Computed values

- MgZnHgTe3 (Imm2, #44), (100) face, 11.2 Å film: DFT (PBEsol) ionisation energy 5.20 eV